First-principles data

GGA-PBEsol gives Mg1 O4 Sn1 Zn1 [Imma, no. 74] a lattice constant a of 6.082 Å, a lattice constant b of 6.110 Å, a lattice constant c of 8.610 Å, a density of 5.655 g/cm³, a mean distance to the nearest neighbour of 2.010 Å and a shortest distance from Zn to its first shell of neighbours of 2.097 Å.